When GaSnSbO6 in P42nm is calculated with DD-r²SCANH with spin-orbit coupling, the excess of the smallest direct bandgap over the fundamental bandgap at the DD-r2SCANH level is 0.00 eV. When GaGeAsSe in P63mc is calculated with HSE06, the calculated smallest direct band-gap energy Eg,dir is 1.47 eV and the calculated band gap with SOC is 1.07 eV.